Computed values

| Formula | System | Functional | Remark | Result |
|---|---|---|---|---|
| 2D heterostructure MoSe2/MoSi2N4 | - | r²SCAN+rVV10 with HSE06 band edges | - | CBO (MoSe2 − MoSi2N4) -0.206 eV |
| BeO(10−10) (wurtzite structure)/Sb(0001) interface | - | r²SCAN+rVV10 | this method failed a lab check: a work of adhesion's change between two substrates | interface separation energy 0.28 J/m2; adhesion work (no more than twice the surface energy of the metal) 0.28 J/m2; contact angle (CA) 94 deg |
| Sn(110) (I4_1/amd) on top of TaSe3(10-1) (P2_1/m) | - | r²SCAN+rVV10 | - | work of separation per unit area 0.53 J/m2; closest atomic contact across the interface 2.89 Å; work function of Sn minus that of TaSe3 -0.69 eV |
| In2O3(110) (bixbyite structure)/Ni(111) interface | - | r²SCAN+rVV10 | this method failed a lab check: a work of adhesion's change between two substrates | interface separation energy 1.99 J/m2; adhesion work (no more than twice the surface energy of the metal) 1.99 J/m2; contact angle (CA) 101 deg |
| Ge(110) with a Hf2Ga overlayer | - | DFT-r2SCAN | - | interfacial energy per unit area (γ_int) 0.31 J/m2 |
| substitutional Bi on the P site at the In0.5Al0.5P/In0.5Ga0.5P(001) interface | 0.78·10¹⁴ at./cm² | DFT-r2SCAN | - | segregation energy from bulk In0.5Ga0.5P 0.00 eV; segregation energy from bulk In0.5Al0.5P -0.22 eV; change in the band offsets of In0.5Al0.5P relative to In0.5Ga0.5P 0.00 eV |
| CuI(10-10) (P6_3mc) on top of PtS2(0001) (P-3m1) | - | r²SCAN+rVV10 | - | work of separation per unit area 0.18 J/m2; closest atomic contact across the interface 2.22 Å; interface dipole Δ 0.04 eV |
| IrSi on Si(001), with segregated Cl | - | r²SCAN with HSE06 band edges | this method failed its lab check | n-type Schottky barrier 0.40 eV; p-type Schottky barrier 0.72 eV |